Simulation summary

* hexagonal Ru (P6₃/mmc), self-supporting film (orientation (0001), thickness 0.64 nm), thickness: 3 atomic layers, adsorbate: H (ordered, top side only), coverage: 7.9 atoms/nm²: r2SCAN (remark: this method missed its lab check on elements' work functions) work function (mean of the top and bottom faces) 5.04 eV